1. (CH<sub>4</sub>)(S<sub>8</sub>) [P4/n]: r2SCAN+D4 cell volume per atom 19 Å3/atom
2. O<sub>6</sub>ThZr<sub>2</sub> [C2/m]: r2SCAN (remark: without LO-TO splitting) highest Γ-point phonon frequency 719 cm^-1
3. FeHg<sub>2</sub>Ti<sub>2</sub> [I4/mmm]: r2SCAN bulk modulus B<sub>0</sub> 105 GPa
4. PtSSi [Pca2<sub>1</sub>]: r2SCAN+rVV10 calculated band gap E<sub>g</sub> 1.5 eV
5. AgCsHg<sub>2</sub>Si<sub>2</sub>Te<sub>6</sub> [P2/c]: r2SCAN+rVV10 magnetic moment 0.0 μB per atom
6. B<sub>14</sub>BaGe<sub>4</sub>K<sub>2</sub>N<sub>14</sub> [P3]: r2SCAN cell volume per atom 16 Å3/atom
7. HfLi<sub>8</sub>Te<sub>12</sub>Th<sub>3</sub> (001) surface [C2], slab: large: the study of adsorption in HSE06 (starting from r2SCAN's structures) energy of adsorption of CO from the Heyd–Scuseria–Ernzerhof (HSE06) functional -0.76 eV
8. Pd2Pt2Cu [R-3m]: r2SCAN theoretical density 15.30 g cm⁻³, atomisation energy per atom 4.74 eV/atom, total DOS at the Fermi energy 1.129 per eV per atom
9. Si<sub>7</sub>Sn [I-42m]: r2SCAN+rVV10 bulk modulus B<sub>0</sub> 89 GPa
10. Cu2GaAlO4 [R-3m], N on O's site: the study of a defect (r2SCAN, against HSE06's band edges, with one trapped carrier's self-interaction removed) E<sub>f</sub>(defect) at E<sub>F</sub> = (E<sub>V</sub> + E<sub>C</sub>)/2 for the most favorable chemical potentials 2.91 eV
11. AuCa<sub>3</sub>GdO<sub>16</sub>Pd<sub>11</sub> [Cm]: r2SCAN cell volume per atom 12 Å3/atom
12. Au [Cmcm]: r2SCAN+D4 ΔH<sub>f</sub> 0.0 eV/atom
13. F<sub>15</sub>Ti<sub>4</sub> (001) surface [P2<sub>1</sub>]: r2SCAN+U+rVV10 surface energy per unit area 0.2 J/m²
14. LiSrSb [Pnma]: HSE06 calculated smallest direct band-gap energy E<sub>g</sub>,dir 1.18 eV, calculated energy gap including spin-orbit interaction 1.00 eV
15. CuPdVO6 [P42nm]: r2SCAN shear elastic modulus 64 GPa, Young's modulus 174 GPa
16. Mg<sub>2</sub>Mo<sub>3</sub>N<sub>8</sub>Ta<sub>2</sub> (112) surface [Cmcm]: r2SCAN surface energy per unit area 2.3 J/m²
17. Pt7IrO15F [R3]: HSEsol calculated band gap E<sub>g</sub> 0.0 eV
18. SrSnO3 [I4/mmm]: r2SCANh calculated band gap E<sub>g</sub> 3.4 eV; vs measured: SrSnO3 (perovskite, Pnma): optical gap = 4.06 eV
19. Bi<sub>7</sub>O<sub>24</sub>Te<sub>2</sub>W<sub>2</sub>Y [P1]: r2SCAN+U shear elastic modulus 60 GPa, Young's modulus 146 GPa
20. AlScY [Pnma]: r2SCAN magnetic moment 0.0 μB per atom
21. CuInPt<sub>2</sub>Sn<sub>2</sub>Zr<sub>3</sub> [Imm2], neutral Cu monovacancy (V<sub>Cu</sub>), Cu-rich conditions: r2SCAN formation energy 2.1 eV
22. Al<sub>3</sub>Ge<sub>3</sub>La<sub>5</sub>O<sub>18</sub> (10-1) surface [P-1]: r2SCAN IP 6.8 eV
23. Li2HfN2 [P63/mmc]: PBEsol bulk modulus B<sub>0</sub> 132 GPa
24. Ge<sub>3</sub>Ir<sub>2</sub>PtRb<sub>2</sub> (001) surface [Pmmn]: r2SCAN vacuum work function 1.4 eV